Simulation summary

compound; symmetry; functional; bulk modulus [GPa]; lab value
γ-AlTi; P4/mmm; WC; 120; AlTi (γ, P4/mmm): bulk modulus 111 GPa
C3In4N; Pm-3m; GGA-PBEsol; 149; -
CoInMnNb; F-43m; SevenNet-l3i5 (machine-learned potential); 144; -
MoN2Zr3; Imm2; MACE-MPA-0 (machine-learned potential); 172; -
AlInO3; R32; GGA-PBEsol; 201; -
infinite-layer CuO2Sr; -; GGA-PBE; 110; -
SnGe; F-43m; GGA-PBEsol; 52; -
w-BN; P63mc; PET-OMAD-S (machine-learned potential); 365; bulk modulus 400 GPa (wurtzite, 300 K)
ordered Cd0.75Zn0.25S; P-43m; PBEsol+D3(BJ); 71; -
ordered Mg0.5Zn0.5O; Cm; MACE-MPA-0+D3(BJ) (machine-learned potential); 133; -
hcp Cd; -; PET-OMat-S (machine-learned potential); 41; bulk modulus 46.7 GPa (298 K, isothermal)
SiGe; P3m1; GGA-PBE; 75; -